[MN12-SX] InCuZnMgS4 in I-4, No. 82: calculated band gap Eg = 1.96 eV
[rVV10] ZrSn2S2Se4 in C2/m, at 1 GPa: calculated band gap Eg = 0.00 eV